crystal & case & functional & remark & binding energy Eb of the titanium 2p3/2 level with respect to the vacuum level of the surface without adsorbates (calibrated to one measured line) [eV] \\
\hline
bare, unpassivated (101) surface of the anatase polymorph of TiO₂ & surface Ti atom (bonded to 5 O, and to O of the adsorbate; 0.8 Å below the adsorbate-free surface's top heavy atom; one of 2 alike) beside intact adsorbed RuO4, coverage 0.86 × 10¹⁴ cm⁻² & HSE06 ΔSCF on r²SCAN+rVV10 geometries & its lab check passed, but had no case like this; its calibration, in a metal, may not carry over; less sure for a transition metal in a compound & 463.54 \\